Computed values

Compound	Symmetry	Method	Shear modulus μ [GPa]	E-modulus [GPa]	Poisson's ratio	Theoretical density [g/cm3]	Bulk modulus [GPa]	Universal anisotropy factor A_U
RhS₂Se₃Y₆	No. 12	r2SCAN meta-GGA	45.4	114	0.26	5.60	79.5	0.77